Formula  Space group  Theory  Remark  Energy of mixing from MgIrZn2 and MgIrLi2 in the I4/mmm structure [meV/atom]
MgIrLiZn  F222  DFT-LDA  doubtful: it includes the strain energy of another functional's geometry  -51.58